MnCl6F2 in C2/m by r²SCAN -> Curie temperature 48 K, mean-field ordering temperature 169 K, Weiss constant θ 169 K, energy span of the magnon dispersion 42 meV, spin-wave stiffness coefficient 26 meV Å², exchange stiffness 0.20 pJ/m
Ba2RhRuO6 in C2/m by r²SCAN -> Curie temperature 133 K, mean-field ordering temperature 171 K, Weiss constant θ 171 K, spin-wave stiffness coefficient 127 meV Å², exchange stiffness 1.2 pJ/m
HfCoBC in P4/nmm by r²SCAN -> Curie temperature 6.1 K, mean-field ordering temperature 13 K, energy span of the magnon dispersion 95 meV